## potassium cobalt oxide (KCoO₂) (I4̄, no. 82)
DFT (PBE) results
remark: doubtful: the cell may not be fully relaxed
smallest first-neighbour distance of potassium: 2.770 Å
longest K bond length in the first coordination shell: 2.778 Å

## K₂BiSbF₁₂ (Cmmm, no. 65), under uniaxial strain of +3% in the [100] direction, other dimensions fixed
DFT (PBEsol) results
remark: doubtful
smallest first-neighbour distance of potassium: 2.635 Å
longest K bond length in the first coordination shell: 2.707 Å

## potassium sodium chloride (K₄NaCl₅) (C2/m, no. 12)
DFT (PBE) results
smallest first-neighbour distance of potassium: 3.113 Å
longest K bond length in the first coordination shell: 3.227 Å

## K2TaNbO6 (Pm), -2.25% biaxial strain in the (001) plane
DFT (PBEsol) results
remark: doubtful
smallest first-neighbour distance of potassium: 2.729 Å

## K2MgHfO4 (C2/m)
DFT (PBEsol) results
smallest first-neighbour distance of potassium: 2.664 Å
longest K bond length in the first coordination shell: 2.689 Å